Computed values

1. Mg₃In₄Ga in No. 139: r2SCAN volume 23 Å³/atom
2. FeInCrF₆ in No. 5: r2SCAN+U net moment 0.8 μB/atom
3. MoCo5 in P-62m: r2SCAN energy of formation 0.2 eV/atom
4. K₂Tl₃Cl₅ in No. 12: HSE06 theoretical band gap 3.3 eV